We ran PBEsol on monoclinic Nb8As3P5 (space group Cm, no. 8) and found that its DOS within ~0.4 eV of EF is 0.265 states/eV per atom. When orthorhombic TiRuO4 (space group Cmmm, no. 65) is calculated with PBE, the DOS within ~0.4 eV of EF is 0.534 states/eV per atom and the spin polarization near the Fermi level is -38.38 %. When NbZrTi2Si4 (space group Pm) is calculated with revPBE, the DOS within ~0.4 eV of EF is 0.432 states/eV per atom. We ran PBEsol on orthorhombic Hf2TaNbB8 (space group Pmmm, no. 47) and found that its DOS within ~0.4 eV of EF is 0.230 states/eV per atom. We ran optB88-vdW on Sn substituting for Ga in GaAl (space group R-3m) (1 in 16) (remark: doubtful) and found that its DOS within ~0.4 eV of EF is 0.390 states/eV per atom. We ran PBEsol+D3(BJ) on an arsenic substitutional on sulfur (As_S) (4-fold site) in covellite copper(II) sulfide (5.56% As) and found that its DOS within ~0.4 eV of EF is 0.325 states/eV per atom. When rhombohedral Ti8C5 (space group R-3m, no. 166) is calculated with PBE, the DOS within ~0.4 eV of EF is 0.512 states/eV per atom. We ran r²SCAN on FeB-type TiSi (space group Pnma) and found that its DOS within ~0.4 eV of EF is 0.376 states/eV per atom. We ran r²SCAN on a carbon substitutional on nitrogen (C_N) (next to 6 Ti) in tetragonal ZrTi3Nb2N6 (space group P4/mmm, no. 123) (16.7% C) and found that its DOS within ~0.4 eV of EF is 0.389 states/eV per atom. We ran r2SCAN+D3(BJ) on trigonal Zr2SSe2Te (space group P3m1, no. 156) and found that its DOS within ~0.4 eV of EF is 0.328 states/eV per atom. We ran r²SCAN on the neutral ruthenium vacancy (V_Ru) in rhombohedral RuNi (space group R-3m, no. 166) (32-atom cell) and found that its DOS within ~0.4 eV of EF is 1.378 states/eV per atom. When tetragonal Nb5Te4 (space group I4/m, no. 87) is calculated with r2SCAN+rVV10, the DOS within ~0.4 eV of EF is 0.554 states/eV per atom. We ran PBE on a neutral Co-on-Mo antisite in MoWCo4 (space group F-43m) (24-atom cell) and found that its DOS within ~0.4 eV of EF is 1.494 states/eV per atom, its spin polarization near the Fermi level is -20.57 %, its cell spin magnetic moment is 10.07 Bohr magnetons and its highest spin magnetic moment among all atomic sites is 1.249 Bohr magnetons. We ran r²SCAN on a neutral cobalt-on-silicon antisite defect (Co_Si) (site 2 of 6) in monoclinic Co2PtNi3Si6 (space group Pm, no. 6) (24-atom cell) and found that its DOS within ~0.4 eV of EF is 0.397 states/eV per atom, its spin polarization near the Fermi level is -29.20 %, its cell spin magnetic moment is 3.911 Bohr magnetons and its highest spin magnetic moment among all atomic sites is 1.537 Bohr magnetons. When a selenium substitutional on carbon (Se_C) (next to 3 Nb and 3 W) in hexagonal NbWC2 (space group P-6m2, no. 187) (1 in 16) is calculated with r²SCAN, the DOS within ~0.4 eV of EF is 0.311 states/eV per atom. When a zinc substitutional on magnesium (Zn_Mg) (site 2 of 2) in orthorhombic Mg3FeB8 (space group Cmmm, no. 65) (1 in 6) is calculated with PBE, the DOS within ~0.4 eV of EF is 0.323 states/eV per atom, the spin polarization near the Fermi level is -5.45 %, the cell spin magnetic moment is 3.3 Bohr magnetons and the highest spin magnetic moment among all atomic sites is 1.744 Bohr magnetons. We ran LDA on rhombohedral Zr5CN4 (space group R-3m, no. 166) and found that its DOS within ~0.4 eV of EF is 0.282 states/eV per atom. We ran RPBE on HfNb3O8 (space group R-3m) and found that its DOS within ~0.4 eV of EF is 0.567 states/eV per atom. We ran PBE on a neutral native gallium interstitial (Ga_i) in trigonal Ga3AsSb2 (space group P3m1, no. 156) (24-atom cell) and found that its DOS within ~0.4 eV of EF is 0.125 states/eV per atom. We ran PBE on Sc3BIn (space group R-3m) (remark: doubtful) and found that its DOS within ~0.4 eV of EF is 0.830 states/eV per atom. When Bi substituting for Ge in W2GeSi3 (space group Amm2) (25% Bi) is calculated with PBE, the DOS within ~0.4 eV of EF is 0.192 states/eV per atom. When Mo2SbS2 (space group P21/m) is calculated with PBE, the DOS within ~0.4 eV of EF is 0.336 states/eV per atom. We ran LDA on a nanosheet of HfSn2TeSe5 and found that its DOS within ~0.4 eV of EF is 0.214 states/eV per atom. When neutral hydrogen in an interstitial position (H_i) in monoclinic W5Mo2C7 (space group Cm, no. 8) (42-atom cell) is calculated with r²SCAN, the DOS within ~0.4 eV of EF is 0.136 states/eV per atom.